First-principles data

[r2SCAN] amorphous InGaZnO4 (cooled at 270 K/ps), Zn atom (bonded to 4 O; 2.70 Å from the defect) at an O vacancy holding two H (charge +2; as one H on metal and a hydroxyl; the missing O was bonded to 2 In and 1 Ga; nearest metals Ga at 1.8 Å, In at 2.4 Å, Zn at 2.9 Å, In at 3.0 Å and In at 3.7 Å) (remark: such values missed their lab check; a learned potential made the glass): nuclear quadrupole coupling constant C_Q of ⁶⁷Zn = 24.6 MHz, asymmetry parameter η of the electric field gradient tensor = 0.73